Relaxed structures from a DFT study of the etch step *Hf + *OH + HCl(g) + H2O(g) → *Hf-Cl + H2O(g) + H2O(g) (HCl turning OH into H2O, with H2O as the proton's relay) on hydroxylated monoclinic HfO2(-111), with 2.3 terminal OH, 2.3 bridging OH and 2.3 H2O per nm²

They can include metastable forms and reference structures, such as a clean host or a free molecule. Learned potentials proposed many of the starting structures, and made any amorphous part.

A slab (ClH23Hf36O83), relaxed in r2SCAN+rVV10 with the first 54 atoms held:
143
Lattice="11.8704 0 0 -4.9449 11.0328 0 0 0 27.5" pbc="T T F"
H 5.781 0.335 6.001
H 0.175 4.016 6.001
H 6.436 7.677 6
H 2.74 1.61 6.149
H 3.403 8.965 6.148
O 3.085 2.509 6.249
H 2.27 3.106 6.204
H 9.008 5.277 6.155
H 8.532 6.772 6.205
O 3.746 9.864 6.249
H 2.931 10.46 6.204
O -2.521 6.178 6.25
O 6.57 0.337 6.549
O 7.226 7.679 6.548
O 0.965 4.016 6.55
H 7.351 2.435 6.778
H 1.745 6.111 6.779
H -3.86 9.795 6.774
O 7.866 3.129 7.224
O 2.26 6.805 7.224
O -3.345 10.486 7.223
O 10.631 0.476 7.784
O 5.025 4.154 7.785
O -0.58 7.831 7.784
O 4.208 0.469 7.934
O -1.397 4.146 7.936
O 4.867 7.824 7.935
Hf 9.511 2.274 8.338
Hf 3.906 5.952 8.338
Hf -1.699 9.63 8.337
Hf 3.778 2.548 8.42
Hf -1.828 6.225 8.42
Hf 4.438 9.903 8.42
O 8.237 0.675 8.486
O 2.632 4.353 8.487
O -2.974 8.031 8.483
Hf 6.253 0.118 8.597
O 1.75 1.951 8.561
Hf 0.649 3.796 8.598
O 8.016 5.628 8.565
Hf 6.913 7.473 8.598
O 2.41 9.307 8.561
Hf 0.501 0.396 8.899
Hf 6.766 4.074 8.9
Hf 1.161 7.751 8.899
O 5.815 2.093 9.198
O 0.21 5.771 9.199
O 6.476 9.449 9.198
O -0.583 2.231 9.48
O 5.682 5.909 9.48
O 0.077 9.586 9.479
O 8.479 3.11 9.806
O 2.873 6.789 9.806
O -2.731 10.466 9.805
O 3.738 2.849 10.46
O -1.862 6.528 10.462
O 4.399 10.208 10.458
O 6.618 0.162 10.837
O 1.017 3.851 10.844
O 7.28 7.515 10.838
O 0.203 0.293 11.021
O 6.469 3.971 11.023
O 0.867 7.644 11.025
Hf 5.462 1.993 11.36
Hf -0.145 5.673 11.361
Hf 6.121 9.351 11.359
O 4.205 0.412 11.603
Hf -0.265 2.296 11.618
O -1.401 4.093 11.594
Hf 6.001 5.971 11.619
O 4.863 7.77 11.594
Hf 0.396 9.648 11.619
O 9.65 1.685 11.824
Hf 8.509 3.486 11.812
O 4.038 5.364 11.821
Hf 2.908 7.17 11.809
O -1.562 9.034 11.817
Hf -2.702 10.84 11.809
Hf 8.392 0.102 12.041
Hf 2.791 3.774 12.044
Hf -2.819 7.455 12.042
O 1.766 1.806 12.39
O 8.038 5.482 12.396
O 2.43 9.164 12.396
O 7.233 1.939 12.57
O 1.627 5.62 12.607
O -3.977 9.29 12.567
O 4.506 2.917 12.94
O 5.166 10.273 12.938
O -1.086 6.591 12.952
O -0.238 2.68 13.629
O 6.032 6.349 13.623
O 0.417 9.996 13.631
O 8.84 3.549 13.943
O 3.222 7.24 13.94
O -2.376 10.902 13.932
O 8.034 0.002 14.192
O 2.418 3.671 14.196
O -3.17 7.357 14.189
Hf 1.481 1.699 14.521
Hf 7.745 5.382 14.525
Hf 2.142 9.062 14.534
O 0.229 0.14 14.822
Hf 7.596 1.975 14.805
O 6.5 3.822 14.847
Hf 2.004 5.652 14.78
Hf -3.614 9.328 14.797
O 5.614 1.414 14.908
O 0.906 7.488 14.907
O 6.272 8.774 14.912
Hf 4.469 3.228 14.978
O 0.032 5.099 14.991
Hf -1.135 6.909 14.981
Hf 5.13 10.586 14.974
Hf -1.267 3.501 15.106
Hf 4.997 7.187 15.099
Hf -0.613 10.865 15.092
O 4.05 5.292 15.386
O 9.64 1.627 15.47
O -1.569 8.986 15.455
O 3.216 1.618 15.627
O -2.377 5.307 15.631
O 3.884 8.988 15.634
O 0.362 2.592 16.202
O 6.649 6.336 16.192
O 1.033 10.009 16.203
H 7.162 7.028 16.644
H 0.887 3.22 16.726
H 1.547 10.699 16.657
O -3.926 9.104 16.844
O 7.28 1.755 16.851
O 5.114 3.205 17.148
O 5.833 10.637 17.141
H 11.134 0.5 17.231
H 5.964 2.665 17.198
O -0.628 7.102 17.202
H -0.228 7.984 17.24
H 6.638 10.031 17.196
Cl 1.854 5.361 17.345
H 8.065 1.75 17.405
H 5.349 4.11 17.39
H 0.109 6.481 17.428
H -3.141 9.09 17.397

A slab (ClH23Hf36O83), relaxed in r2SCAN+rVV10 with the first 54 atoms held:
143
Lattice="11.8704 0 0 -4.9449 11.0328 0 0 0 27.5" pbc="T T F"
H 5.781 0.335 6.001
H 0.175 4.016 6.001
H 6.436 7.677 6
H 2.74 1.61 6.149
H 3.403 8.965 6.148
O 3.085 2.509 6.249
H 2.27 3.106 6.204
H 9.008 5.277 6.155
H 8.532 6.772 6.205
O 3.746 9.864 6.249
H 2.931 10.46 6.204
O -2.521 6.178 6.25
O 6.57 0.337 6.549
O 7.226 7.679 6.548
O 0.965 4.016 6.55
H 7.351 2.435 6.778
H 1.745 6.111 6.779
H -3.86 9.795 6.774
O 7.866 3.129 7.224
O 2.26 6.805 7.224
O -3.345 10.486 7.223
O 10.631 0.476 7.784
O 5.025 4.154 7.785
O -0.58 7.831 7.784
O 4.208 0.469 7.934
O -1.397 4.146 7.936
O 4.867 7.824 7.935
Hf 9.511 2.274 8.338
Hf 3.906 5.952 8.338
Hf -1.699 9.63 8.337
Hf 3.778 2.548 8.42
Hf -1.828 6.225 8.42
Hf 4.438 9.903 8.42
O 8.237 0.675 8.486
O 2.632 4.353 8.487
O -2.974 8.031 8.483
Hf 6.253 0.118 8.597
O 1.75 1.951 8.561
Hf 0.649 3.796 8.598
O 8.016 5.628 8.565
Hf 6.913 7.473 8.598
O 2.41 9.307 8.561
Hf 0.501 0.396 8.899
Hf 6.766 4.074 8.9
Hf 1.161 7.751 8.899
O 5.815 2.093 9.198
O 0.21 5.771 9.199
O 6.476 9.449 9.198
O -0.583 2.231 9.48
O 5.682 5.909 9.48
O 0.077 9.586 9.479
O 8.479 3.11 9.806
O 2.873 6.789 9.806
O -2.731 10.466 9.805
O 3.742 2.86 10.458
O -1.865 6.536 10.46
O 4.399 10.201 10.458
O 6.62 0.162 10.837
O 1.016 3.843 10.837
O 7.278 7.514 10.845
O 0.203 0.292 11.023
O 6.472 3.977 11.024
O 0.863 7.65 11.02
Hf 5.461 1.996 11.359
Hf -0.146 5.674 11.358
Hf 6.124 9.349 11.362
O 4.203 0.417 11.593
Hf -0.26 2.294 11.616
O -1.402 4.09 11.582
Hf 5.999 5.977 11.637
O 4.868 7.763 11.609
Hf 0.394 9.654 11.619
O 9.654 1.676 11.825
Hf 8.512 3.477 11.798
O 4.049 5.369 11.838
Hf 2.9 7.168 11.807
O -1.561 9.042 11.821
Hf -2.703 10.844 11.809
Hf 8.393 0.096 12.038
Hf 2.788 3.783 12.04
Hf -2.814 7.466 12.046
O 1.779 1.81 12.387
O 8.041 5.48 12.39
O 2.422 9.163 12.394
O 7.234 1.939 12.566
O 1.631 5.624 12.569
O -3.975 9.293 12.57
O 4.514 2.926 12.937
O -1.1 6.59 12.943
O 5.149 10.233 12.943
O -0.225 2.693 13.614
O 0.414 10.029 13.631
O 6.061 6.358 13.686
O 8.848 3.55 13.921
O 3.238 7.244 13.939
O -2.367 10.906 13.941
O 8.039 0.011 14.186
O 2.434 3.683 14.185
O -3.18 7.354 14.206
Hf 1.483 1.704 14.515
Hf 7.801 5.353 14.482
Hf 2.13 9.076 14.523
O 0.196 0.162 14.7
Hf 7.593 1.973 14.799
O 6.515 3.829 14.837
Hf 1.995 5.651 14.803
O 0.902 7.503 14.838
Hf -3.603 9.355 14.811
O 5.61 1.42 14.91
O 0.025 5.094 14.929
Hf 4.473 3.236 14.97
Hf -1.125 6.909 14.977
O 6.297 8.775 15.013
Hf 5.137 10.601 14.977
Hf -1.256 3.508 15.092
Hf 4.954 7.219 15.101
Hf -0.619 10.866 15.112
O 4.035 5.315 15.448
O -1.547 8.944 15.437
O 9.635 1.642 15.461
O 3.227 1.641 15.621
O -2.364 5.284 15.62
O 3.871 9 15.634
O 0.377 2.626 16.193
O 1.042 10.016 16.202
H 1.559 10.714 16.643
H 0.902 3.294 16.663
O 7.272 1.714 16.843
Cl 6.686 6.301 16.775
O -3.692 9.854 16.806
O 1.696 5.439 16.854
O 5.152 3.25 17.142
O 5.836 10.768 17.114
H 10.956 0.683 17.207
H 5.954 2.643 17.193
H 0.382 6.337 17.198
O -0.439 6.924 17.151
H 6.766 10.342 17.155
H 5.508 4.142 17.283
H -0.111 7.825 17.281
H 8.057 1.72 17.399
H 2.486 5.444 17.402
H -3.114 9.409 17.429
